Calculated properties

r²SCAN+rVV10 run on a shorted capacitor of polar (Pca21) Hf0.5Zr0.5O2 (001) between W(111) electrodes, 8 cation planes thick, ordered alloy, bcc W strained to fit the film, abrupt single-domain model, polarization counted from cubic fluorite, at the interface that the polarization points away from (remark: not checked against measurements; the electrode is strained by up to 6.7%) finished: 2D density of O(film)···W(electrode) close contacts = 8.8 per nm², minimum distance between O in the film and W in the electrode = 1.88 Å, avg. contact length, film O to electrode W = 2.01 Å, 2D density of Hf(film)···W(electrode) close contacts = 10.1 per nm², minimum distance between Hf in the film and W in the electrode = 3.45 Å, avg. contact length, film Hf to electrode W = 3.73 Å